[G0W0 from r2SCAN, with spin-orbit coupling where it matters, at 300 K] Ag2SiF6 in C2/m: G0W0 electron density-of-states effective mass = 0.54 m_0
[G0W0 from r2SCAN, with spin-orbit coupling where it matters, at 300 K] CsTeSe3 in P21/c: G0W0 electron density-of-states effective mass = 1.07 m_0
[G0W0 from r2SCAN, with spin-orbit coupling where it matters, at 300 K] Na2TiGeO5 in P4/nmm: G0W0 electron density-of-states effective mass = 4.27 m_0
[G0W0 from HSE06, with spin-orbit coupling where it matters, at 300 K] kesterite Ag2ZnSnTe4, start: HSE06, carriers: electrons: G0W0 electron density-of-states effective mass = 0.10 m_0